Simulation summary

rev-vdW-DF2//r2SCAN+rVV10 gives the reaction Et* + H* → C2H6 (ligand's removal by adsorbed hydrogen; following C2H6 → Et* + H*) on clean Ta(110) (1.23 nm² surface cell) (remark: not checked against measurements) a reaction barrier of 1.79 eV and a reverse barrier height with respect to the products in their adsorbed state of 0.62 eV.